O dangling bond with two Hf back bonds close to the interface of amorphous HfO2 on monolayer MoS2, 1.4 angstroms inside the HfO2 (amorphous) from interface 2
functional: HSE06+D3(BJ)
remark: one site in one model; shallow levels aren't counted
thermodynamically stable charge state for a Fermi energy at the VBM of single-layer MoS2: 1 e
stable charge state with the Fermi level at the conduction band minimum of monolayer MoS2: -1 e

near-interface V_O–N defect in an a-Al2O3/ML MoS2 stack, 1.5 angstroms inside the Al2O3 (amorphous) from interface 1
functional: r2SCAN+rVV10
remark: one site in one model; shallow levels aren't counted; includes a wider rearrangement of the stack; its depth differs with its charge
thermodynamically stable charge state for a Fermi energy at the VBM of single-layer MoS2: 1 e
stable charge state with the Fermi level at the conduction band minimum of monolayer MoS2: -1 e